Calculated properties

compound	space group	case	method	In–Si distance to the 3 nearest Si neighbors [angstrom]	harmonic indium–silicon stretch constant for the 3 closest silicon atoms [eV/Å²]	distance between In and its 4th closest Si neighbour [angstrom]	spring constant along the line from indium to the 4th closest silicon atom [eV/Å²]
4H-SiC	P6$_{3}$mc	In on the C site, 4H polytype, -1 charge state at the carbon h site	r²SCAN	2.25	17.3	2.27	15.6